Q: What does DFT (PBEsol) give for ordered CdS0.5Se0.5 (P-4m2) (at a (001) biaxial strain of +3%)?
A: The cell parameter a is 4.341 Å and the lattice parameter c is 5.646 Å.